Task: estimate the LAK on r²SCAN geometries result for an O atom (bonded to 1 In and 4 Zn; 2.69 Å from the defect) at an O vacancy (charge +2; the missing O was bonded to 1 In, 1 Ga and 1 Zn; nearest metals Ga at 2.2 Å, In at 2.3 Å, Zn at 2.3 Å, Zn at 2.7 Å and Zn at 3.2 Å) in InGaZnO4 (amorphous, quench rate = 3 K/ps) (remark: such values missed their lab check; a learned potential made the glass; the sign means little, as η is near 1).
Answer: C_Q(¹⁷O) -2.68 MHz